crystal & symmetry & theory & result \\
\hline
HfCu$_{6}$Al & Pmm2 & DFT-r2SCAN & field gradient Vzz (Hf) 3.98 ×10²¹ V/m²; field gradient's asymmetry (Hf) 0.54; quadrupole coupling size (Hf) 324 MHz; highest NQR line (Hf) 67.4 MHz; field gradient Vzz (Al) -0.14 ×10²¹ V/m²; field gradient's asymmetry (Al) 0.96 \\
La$_{3}$RuI$_{3}$ & P2$_{1}$/m & r²SCAN+rVV10 & field gradient Vzz (Ru) 13.6 ×10²¹ V/m²; field gradient's asymmetry (Ru) 0.39; quadrupole coupling size (Ru) 151 MHz; highest NQR line (Ru) 44.1 MHz \\
manganese(III) sulfide & R$\bar{3}$ & DFT-r2SCAN & field gradient Vzz (S) -4.62 ×10²¹ V/m²; field gradient's asymmetry (S) 0.67; quadrupole coupling size (S) 7.76 MHz; highest NQR line (S) 4.16 MHz \\
AcNp$_{2}$F$_{11}$ & Ibam & r²SCAN+U & field gradient Vzz (Ac) 17.2 ×10²¹ V/m²; field gradient's asymmetry (Ac) 0.39 \\
BaAgCdCl$_{6}$ & C2 & r²SCAN+rVV10 & field gradient Vzz (Cd) -4.96 ×10²¹ V/m²; field gradient's asymmetry (Cd) 0.88 \\
HfNbV & Imma & DFT-r2SCAN & field gradient Vzz (Hf) 6.20 ×10²¹ V/m²; field gradient's asymmetry (Hf) 0.14; quadrupole coupling size (Hf) 505 MHz; highest NQR line (Hf) 108 MHz; field gradient Vzz (Nb) -9.39 ×10²¹ V/m²; field gradient's asymmetry (Nb) 0.95 \\
NiRhF$_{6}$ & R$\bar{3}$ & r²SCAN+U & field gradient Vzz (F) 18.0 ×10²¹ V/m²; field gradient's asymmetry (F) 0.11 \\
YZrCu & Cmcm & DFT-r2SCAN & field gradient Vzz (Cu) 5.86 ×10²¹ V/m²; field gradient's asymmetry (Cu) 0.25; quadrupole coupling size (Cu) 31.2 MHz; highest NQR line (Cu) 15.7 MHz \\
Sr$_{2}$Zn$_{3}$As$_{2}$O$_{2}$ & I4/mmm & DFT-r2SCAN & field gradient Vzz (Sr) 1.58 ×10²¹ V/m²; field gradient's asymmetry (Sr) 0.00; quadrupole coupling size (Sr) 11.6 MHz; highest NQR line (Sr) 1.94 MHz; field gradient Vzz (As) 2.19 ×10²¹ V/m²; field gradient's asymmetry (As) 0.00 \\
FrIn3I8 & P-3m1 & r²SCAN+rVV10 & field gradient Vzz (Fr) -12.6 ×10²¹ V/m²; field gradient's asymmetry (Fr) 0.00 \\
PtAuSb & C2/m & DFT-r2SCAN & field gradient Vzz (Sb) -2.99 ×10²¹ V/m²; field gradient's asymmetry (Sb) 0.93; quadrupole coupling size (Sb) 39.3 MHz; highest NQR line (Sb) 10.5 MHz \\
C$_{6}$H$_{9}$ClN$_{2}$ & P$\bar{1}$ & r²SCAN+rVV10 & field gradient Vzz (Cl) 34.0 ×10²¹ V/m²; field gradient's asymmetry (Cl) 0.01; quadrupole coupling size (Cl) 67.3 MHz; highest NQR line (Cl) 33.6 MHz \\
Ca$_{3}$Hf$_{3}$MoN$_{8}$ & R$\bar{3}$m & DFT-r2SCAN & field gradient Vzz (Ca) -3.13 ×10²¹ V/m²; field gradient's asymmetry (Ca) 0.14; quadrupole coupling size (Ca) 3.09 MHz; highest NQR line (Ca) 0.660 MHz; field gradient Vzz (Hf) -9.46 ×10²¹ V/m²; field gradient's asymmetry (Hf) 0.96 \\
VNICl$_{3}$ & P$\bar{1}$ & r²SCAN+U+rVV10 & field gradient Vzz (V) -11.3 ×10²¹ V/m²; field gradient's asymmetry (V) 0.05; quadrupole coupling size (V) 14.2 MHz; highest NQR line (V) 3.03 MHz; field gradient Vzz (N) 1.76 ×10²¹ V/m²; field gradient's asymmetry (N) 0.30 \\
Y$_{6}$CoRh$_{2}$ & P2$_{1}$/c & DFT-r2SCAN & field gradient Vzz (Co) 1.90 ×10²¹ V/m²; field gradient's asymmetry (Co) 0.36; quadrupole coupling size (Co) 19.3 MHz; highest NQR line (Co) 4.09 MHz; field gradient Vzz (Rh) -7.36 ×10²¹ V/m²; field gradient's asymmetry (Rh) 0.87 \\
KFeInH$_{6}$ & P312 & DFT-r2SCAN & field gradient Vzz (In) 25.8 ×10²¹ V/m²; field gradient's asymmetry (In) 0.00; quadrupole coupling size (In) 481 MHz; highest NQR line (In) 80.2 MHz; field gradient Vzz (H) 1.06 ×10²¹ V/m²; field gradient's asymmetry (H) 0.39 \\
AcCu$_{2}$GeSi & I4mm & DFT-r2SCAN & field gradient Vzz (Ac) 4.94 ×10²¹ V/m²; field gradient's asymmetry (Ac) 0.00; field gradient Vzz (Cu) -1.10 ×10²¹ V/m²; field gradient's asymmetry (Cu) 0.24; quadrupole coupling size (Cu) 5.85 MHz; highest NQR line (Cu) 2.95 MHz \\
anticotunnite magnesium germanide & - & DFT-r2SCAN & field gradient Vzz (Ge) 2.37 ×10²¹ V/m²; field gradient's asymmetry (Ge) 0.30; quadrupole coupling size (Ge) 11.2 MHz; highest NQR line (Ge) 1.86 MHz \\
Ba2ZnGe3 & P63/mmc & DFT-r2SCAN & field gradient Vzz (Ba) -1.37 ×10²¹ V/m²; field gradient's asymmetry (Ba) 0.00; quadrupole coupling size (Ba) 7.83 MHz; highest NQR line (Ba) 3.92 MHz; field gradient Vzz (Zn) 10.9 ×10²¹ V/m²; field gradient's asymmetry (Zn) 0.00 \\
HfZrGa & Fmmm & DFT-r2SCAN & field gradient Vzz (Hf) 10.1 ×10²¹ V/m²; field gradient's asymmetry (Hf) 0.78; quadrupole coupling size (Hf) 826 MHz; highest NQR line (Hf) 165 MHz; field gradient Vzz (Zr) 10.6 ×10²¹ V/m²; field gradient's asymmetry (Zr) 0.11 \\
Ba$_{2}$Pd$_{6}$BiAs & R$\bar{3}$m & DFT-r2SCAN & field gradient Vzz (Ba) -1.55 ×10²¹ V/m²; field gradient's asymmetry (Ba) 0.00; quadrupole coupling size (Ba) 8.82 MHz; highest NQR line (Ba) 4.41 MHz; field gradient Vzz (Bi) -20.2 ×10²¹ V/m²; field gradient's asymmetry (Bi) 0.00 \\
MgZr3Ru2 & P4/mmm & DFT-r2SCAN & field gradient Vzz (Mg) 1.69 ×10²¹ V/m²; field gradient's asymmetry (Mg) 0.00; quadrupole coupling size (Mg) 8.11 MHz; highest NQR line (Mg) 2.43 MHz; field gradient Vzz (Ru) -2.64 ×10²¹ V/m²; field gradient's asymmetry (Ru) 0.00 \\
RaCo(SO4)2 & P-1 & r²SCAN+U & field gradient Vzz (S) -0.64 ×10²¹ V/m²; field gradient's asymmetry (S) 0.18; quadrupole coupling size (S) 1.07 MHz; highest NQR line (S) 0.540 MHz \\
YRh$_{2}$In$_{2}$ & P2$_{1}$/m & DFT-r2SCAN & field gradient Vzz (Y) 12.6 ×10²¹ V/m²; field gradient's asymmetry (Y) 0.41 \\